Calculated properties

Q: What does SOGGA give for Ca3ZnV2O8 (calcium zinc vanadium oxide) (space group #166)?
A: The density of states N(E) averaged over approximately EF ± 0.4 eV is 0.412 states/eV per atom, the spin polarisation near the Fermi level is 75.89 % and the maximum local spin moment is 0.862 μ_B.

Task: estimate the HSE06+D3(BJ) result for ordered GeS1.75Te0.25 (space group #6).
Answer: density of states N(E) averaged over approximately EF ± 0.4 eV 0.118 states/eV per atom

Q: What does r2SCAN+rVV10+SOC give for intermetallic Ta2NbRu6Pt3 (space group #12) (at 8 GPa)?
A: The density of states N(E) averaged over approximately EF ± 0.4 eV is 0.657 states/eV per atom.

Task: estimate the r2SCAN+D3(BJ)-ATM result for intermetallic BaLaAu4 (space group #65).
Answer: density of states N(E) averaged over approximately EF ± 0.4 eV 0.562 states/eV per atom